rev-vdW-DF2//r2SCAN+rVV10 predicts that the removal of one surface atom as SiCl2(g) on initially bare Si(100), with buckled dimers (p(2×2)), after adsorbing 1.7 Cl per nm² (1.18 nm² cell) (remark: not checked against measurements; an upper bound) has a removal energy at the easiest site found, with any ligands taken from the surface of 4.73 eV.
r2SCAN on r2SCAN+rVV10 geometries gives a freestanding (111)-oriented monoclinic HfO₂ (P21/c) thin film with a thickness of 5 cation layers (double-sided H₂O adsorption, 4 per side per 49 Å² cell) (remark: not checked against measurements) an E_rel w.r.t. monoclinic P21/c bulk and H₂O(g) at 0 K of -57.9 meV per cation.
PBEsol ΔSCF on r2SCAN geometries predicts that the H–Y complex (Hᵢ–Y_Ti) in anatase TiO₂ [I4₁/amd] (charge 0, atom: O with 1 H at 0.97 Å, 2 Ti at 2.15 to 2.16 Å and 1 Y at 2.29 Å, 1.0 Å from the defect) (remark: such values missed their lab check) has an O 1s core-level shift (CLS) referenced to the ideal bulk crystal of 1.34 eV.
rev-vdW-DF2//r2SCAN+rVV10 gives tetrakis(dimethylamido)hafnium adsorbed on a full inhibitor layer of ethanol (bound by EtOH + OH* → C2H5O* + H2O; 5.4 per nm²) on a-Al₂O₃ with a surface OH coverage of 7.2 per nm² (simulation cell cross-section 1.11 nm²) (remark: not checked against measurements; one patch of a glass that a learned potential made; the slab has a lower form) a molecular adsorption energy, E(surface + molecule) − E(surface) − E(molecule) of -0.68 eV.
LAK + Boltzmann transport with a constant relaxation time predicts that half-Heusler MgAuSn [F4̄3m] (geometry optimized at the r²SCAN level) (remark: the same calculation in r2SCAN missed its lab check on Hall coefficients for a constant mean free path) has an ordinary Hall effect (OHE) coefficient at 295 K (weak field, negative for electrons) of 2.66 ×10⁻¹⁰ m³/C.
r2SCAN on r2SCAN+rVV10 geometries gives a T-phase (P42/nmc) Hf₀.₅Zr₀.₅O₂ (112) film with 8 layers of metal ions and vacuum on both sides (3.6 × 3.6 × 5.2 Å cell setting, Hf/Zr ordered in alternate layers, 2 O removed per 37 Å² of each surface and 2 F added per atom removed) (remark: not checked against measurements) a surface energy γ (mean of both faces, relative to the crystal and free HF and H2O at 0 K) of -0.7 J m-2, a relative energy (references: monoclinic P21/c bulk, free HF and free H₂O, 0 K) of -82.6 meV per cation, a bulk energy of the parent phase with respect to monoclinic P21/c bulk of 114.1 meV per cation and a magnitude of the vacuum-level step across the film of 0.01 eV.
r2SCAN+rVV10 on r2SCAN geometries gives an Al atom dissolved interstitially in amorphous SiO₂ (0 charge state, average over supercells) (remark: not checked against measurements; a learned potential made the glass; a lower path may be missing; charge or spin leaves the guest in some cells) a migration barrier over 10 Å from the lowest-energy site of 2.59 eV.
HSE06 on r2SCAN geometries predicts that an O atom (bonded to 1 In, 1 Ga and 2 Zn; 3.01 Å from the defect) at an O vacancy holding one H (charge -1; as H on metal; the missing O was bonded to 3 In; nearest metals In at 1.9 Å, In at 2.0 Å, In at 2.2 Å, Zn at 3.0 Å and In at 3.1 Å) in InGaZnO₄ (amorphous) (remark: such values missed their lab check; a learned potential made the glass; it may ionize in a larger cell; metals trap two of the electrons, and in HSE06 such forms are almost never as stable as charge +1) has a nuclear quadrupole coupling constant C_Q of ¹⁷O of -2.28 MHz.
r2SCAN predicts that an added O atom (bonded to 6 Ti at 2.14 to 2.23 Å; 4.2 Å into the electrode from the electrode's outer plane against the amorphous HfO2) at O on N's site (4.2 Å into the electrode from the electrode's outer plane against the amorphous HfO2) in a stack of a-HfO₂/a-SiO₂ MIM structure (TiN(001) electrodes, added O dose of 1.7 × 10¹⁴ atoms/cm²) (remark: one small model of the interface) has a ground-state Bader charge of O of -1.47 e.
binary-encounter-Bethe (BEB) theory on Hartree-Fock orbitals with an ωB97M-V threshold gives gaseous Ti(NMe2)(OH)3 (name: (dimethylamido)trihydroxotitanium) (remark: not checked against measurements; Hartree-Fock's electronic state may differ from DFT's) a total electron-impact ionization cross section Q_ion(10 eV) of 0.272 Å², a total electron-impact ionization cross section Q_ion(12 eV) of 0.601 Å², a total electron-impact ionization cross section Q_ion(15 eV) of 1.54 Å², a total electron-impact ionization cross section Q_ion(20 eV) of 4.60 Å², a total electron-impact ionization cross section Q_ion(30 eV) of 9.66 Å² and a total electron-impact ionization cross section Q_ion(50 eV) of 14.3 Å².
r2SCAN+rVV10 predicts that interstitial Fe in cubic InAs [F4̄3m] has a d_NN(Fe–As) at q = +2 of 2.55 Å and a d_NN(Fe–As) at q = +1 of 2.55 Å.
LDA gives the monoclinic P21/c phase of HfO₂ with 3.12% uncompensated vacancies on the O sublattice (Hf₃₂O₆₂ supercell in its lowest-energy orientation, clamped to the 0% biaxially strained (001) plane of the polar phase) (remark: not checked against measurements) a shortest axis of the pseudocubic unit cell of 4.974 Å, an intermediate pseudo-cubic cell parameter of 5.182 Å and a long-axis lattice parameter of the pseudocubic cell of 5.192 Å.
HSE06 predicts that wurtzite AlN:Hf with 6.25% cation-site substitution and 2.08% of cation sites vacant for charge compensation (0 GPa, Al₄₄Hf₃N₄₈ quasirandom supercell, single configuration) has a v_L along c at constant D of 9.58 km/s.
r2SCAN+rVV10 gives PCl3 adsorbed on amorphous Si₃N₄ with surface densities of 4.3 NH₂ and 4.3 NH per nm² (simulation cell cross-section 1.16 nm²) (remark: one patch of a glass that a learned potential made; the adsorbed molecule has a nearly broken bond; the slab has a lower form) a minimum P(molecule)–N(surface) distance of 1.80 Å, a minimum P(molecule)–H(surface) distance of 2.26 Å, a minimum Cl(molecule)–H(surface) distance of 2.19 Å, an adsorption-induced elongation of the molecule's longest-stretched P-Cl bond of 23 % and a net charge of the adsorbed molecule by Bader charge analysis of -0.17 e.
LAK on r2SCAN geometries gives a Ga atom (bonded to 4 O; 2.91 Å from the defect) at interstitial H (charge +1; as a hydroxyl; nearest metals Ga at 2.4 Å, In at 2.7 Å, In at 2.8 Å, Ga at 2.9 Å and Zn at 3.0 Å) in a-In–Ga–Zn–O with cation ratio In:Ga:Zn = 2:1:1 (remark: such values missed their lab check; a learned potential made the glass) a quadrupole interaction constant C_Q of the ⁷¹Ga nucleus of 14.0 MHz.
transition-state theory on optB88-vdW//r2SCAN+rVV10 gives aniline adsorbed on bare WC(0001), ending in W (0.88 nm² cell, gas at 10 Pa) (remark: not checked against measurements) a log10 θ_mol,eq (fractional, non-reactive) at 250 °C of 0.0.
rev-vdW-DF2 predicts that the (110) facet of RuAl [Pm3̄m] (remark: not checked against measurements) has a surface energy γ of 2.5 J m-2.
HSE06 gives Fe_Mo defect in a free-standing 2H-MoS₂ monolayer (remark: a hybrid suits the metal reservoir poorly; a lower bound, as the guest's own compounds aren't counted; not checked against measurements) an energy of formation when neutral, molybdenum-rich, taking iron from its bcc crystal of 4.01 eV and an energy of formation when neutral, sulfur-rich, taking iron from its bcc crystal of 1.09 eV.
r2SCAN gives an In atom (neighbours O at 2.07, 2.12, 2.14, 2.14 and 2.14 Å; nearest metal Ga at 3.29 Å; 4.64 Å from the defect) at an O vacancy (charge +1; the missing O was bonded to 3 Ga; nearest metals Ga at 1.6 Å, Ga at 1.8 Å, Ga at 2.4 Å, Ga at 3.6 Å and Ga at 3.7 Å) in a-In–Ga–Zn–O with cation ratio In:Ga:Zn = 1:4:1 (remark: a learned potential made the glass; this form is never the stable one in HSE06) a s contribution to the local spin moment in the PAW sphere of 0.002 electrons, a n_p↑ − n_p↓ within the atomic PAW sphere of 0.002 electrons and a l = 2 spin population in the atom's PAW augmentation sphere of 0.001 electrons.
r2SCAN + defect scattering theory predicts that a Cu-for-Si substitution in NbSi₂ [P6₂22] (remark: not checked against measurements) has a direction-averaged residual resistivity per atomic percent in the dilute limit of 32.7 μΩ cm per at.%, a residual resistivity increase per at.% of defects along [100], dilute limit of 38.8 μΩ cm per at.% and a Δρ_0,c per at.% in the dilute limit of 20.5 μΩ cm per at.%.
transition-state theory on optB88-vdW//r2SCAN+rVV10 predicts that GeH4 adsorbed on SiO₂ (amorphous, dried, strained exposed Si, 1.4 free OH/nm²) (simulation cell cross-section 1.45 nm²) (remark: not checked against measurements; one patch of a glass that a learned potential made; the slab has a lower form) has an Arrhenius activation energy of molecular desorption at 250 °C of 0.30 eV, a common logarithm of k_des in s⁻¹ for the molecularly adsorbed species leaving intact at 150 °C of 10.4, a common logarithm of k_des in s⁻¹ for the molecularly adsorbed species leaving intact at 250 °C of 11.1, a common logarithm of k_des in s⁻¹ for the molecularly adsorbed species leaving intact at 350 °C of 11.6 and a common logarithm of k_des in s⁻¹ for the molecularly adsorbed species leaving intact at 450 °C of 11.9.
ωB97M-V//PBE0-D3(BJ) predicts that the gas-phase reaction SiF3(OiPr) → SiHF3 + Me2CO (remark: not checked against measurements) has a ΔH_rxn at 298 K of 164.4 kJ/mol, a Gibbs energy change on reaction at 298 K and 1 bar of 115 kJ/mol, a Gibbs energy change on reaction at 500 K and 1 bar of 80 kJ/mol and a Gibbs energy change on reaction at 700 K and 1 bar of 46 kJ/mol.
B3LYP-D4/C-PCM gives the third transition state in the aqueous cleavage of the Ti-N bond of Ti(OH)3-NHTi(OH)3 (a cluster model of the oxidised surface of a nitride of Ti) by HF2⁻ (3 further explicit waters, etchant at 1 mol/L, a path on which the metal first binds the new group; at this point: Ti-N breaks) a d(Ti–N) for the bond to the leaving group of 3.152 Å and an imaginary frequency magnitude of 72 cm^-1.
rev-vdW-DF2 gives the elementary step SiClN(CH₃)₂* → N(CH₃)₂* + SiCl* over the Si termination of hexagonal MoSi₂(101̄1) (remark: the surface itself rearranges) a N-Si separation at the saddle point for the dissociating bond of 2.76 Å, an absolute value of the transition-state imaginary frequency, frozen slab of 6 cm^-1, a net adsorbate charge at the transition state from Bader analysis of -0.72 e and a ZPE difference between transition state and initial state of -0.03 eV.